We ran r2SCAN+rVV10 on a single W adatom on Si(100)-(2×1), with one H on each dimer atom (remark: this method missed its lab check on metal adatoms; one such structure, met by chance) and found that its adsorption energy from the free atom, once it has entered or rearranged the surface is -4.904 eV.